DFT results

Compound & Case & Theory & Remark & Result \\
\hline
reaction HI* → H* + I* on Rh(111) precovered with 1.9 acac per nm² & 1.57 nm² cell, acac: acetylacetonate & harmonic transition-state theory on RPBE//rev-vdW-DF2 & the saddle is mainly another motion than the bond's breaking; the reactant is unbound in this method, so this means little & log10 of the forward rate coefficient in s⁻¹ at 200 °C 12.2; log10 of the forward rate coefficient in s⁻¹ at 300 °C 12.3; log10 of the forward rate coefficient in s⁻¹ at 400 °C 12.4 \\
*CH$_{2}$NH → *CH$_{2}$ + *NH on the Al-terminated (100) facet of NiAl & - & harmonic transition-state theory on RPBE//rev-vdW-DF2 & - & log10 of the forward rate coefficient in s⁻¹ at 200 °C -0.2; log10 of the forward rate coefficient in s⁻¹ at 300 °C 2.3; log10 of the forward rate coefficient in s⁻¹ at 400 °C 4.1; log10 of the reverse rate coefficient in s⁻¹ per surface site at 300 °C, for unit coverages of the reacting species -2.5; log10 of the fraction of gas-phase collisions with the surface that lead to reaction at 300 °C 0.0 \\
formation of C* and O* from CO* on Ir(111) already covered by 7.8 CO per nm² & slab cell with a surface area of 1.03 nm² & harmonic transition-state theory on RPBE//rev-vdW-DF2 & the layer rearranges into a higher form than its reference, and a lower one may exist & log10 of the forward rate coefficient in s⁻¹ at 200 °C -25.8; log10 of the forward rate coefficient in s⁻¹ at 300 °C -19.2; log10 of the forward rate coefficient in s⁻¹ at 400 °C -14.5; log10 of the reverse rate coefficient in s⁻¹ per surface site at 300 °C, for unit coverages of the reacting species -2.7; decadic logarithm of the reactive sticking coefficient at 300 °C in the absence of blocking by the layer -27.5 \\
reaction Co(EtCp)2* → Co(cyclo[C(CHCH3)CHCHCHCH])(EtCp)* + H* on Si-terminated CoSi2(111) precovered with 5.4 Cl per nm² & slab cell with a surface area of 1.49 nm² & harmonic transition-state theory on RPBE//rev-vdW-DF2 & includes a transfer of charge that depends on the cell, and is probably overstated; may be too fast, as any rise to the separated fragments isn't counted & log10 of the forward rate coefficient in s⁻¹ at 200 °C -0.7; log10 of the forward rate coefficient in s⁻¹ at 300 °C 1.7; log10 of the forward rate coefficient in s⁻¹ at 400 °C 3.4 \\
reaction Mo(EtCp)* → Mo* + (EtCp)* on Mo(110) & - & harmonic transition-state theory on rev-vdW-DF2 & this method missed its lab check on barriers; an adsorbate's ring lies on the surface, and has nearly left its metal & log10 of the forward rate coefficient in s⁻¹ at 200 °C 9.8; log10 of the forward rate coefficient in s⁻¹ at 300 °C 10.4; log10 of the forward rate coefficient in s⁻¹ at 400 °C 10.8 \\
reaction Ru(Me-amd)2(CO)2* → Ru(Me-amd)2(CO)* + CO* on Ru(0001) & Me-amd: N,N'-dimethylacetamidinate & harmonic transition-state theory on optB88-vdW//rev-vdW-DF2 & the same calculation in rev-vdW-DF2 missed its lab check on barriers; the barrier may be far too high, as the path may not begin at the reactant's lowest pose & log10 of the forward rate coefficient in s⁻¹ at 200 °C 10.2; log10 of the forward rate coefficient in s⁻¹ at 300 °C 10.6; log10 of the forward rate coefficient in s⁻¹ at 400 °C 10.9; log10 of the reverse rate coefficient in s⁻¹ per surface site at 300 °C, for unit coverages of the reacting species 8.0 \\
*ZrHI$_{3}$ + *H → *ZrI$_{3}$ + *H$_{2}$ on ZrAl$_{3}$(110) (D0₂₃, Al-terminated) & - & harmonic transition-state theory on rev-vdW-DF2 & this method missed its lab check on barriers; the saddle is only one stage's, and another may be higher; a lower path, on which other bonds change too, may exist; DFT didn't follow the whole path & lg(k$_{f}$/s⁻¹) at 200 °C, site-normalised, unit coverages 2.3; lg(k$_{f}$/s⁻¹) at 300 °C, site-normalised, unit coverages 4.6; lg(k$_{f}$/s⁻¹) at 400 °C, site-normalised, unit coverages 6.1; log10 of the reverse rate coefficient in s⁻¹ per surface site at 300 °C, for unit coverages of the reacting species 9.2 \\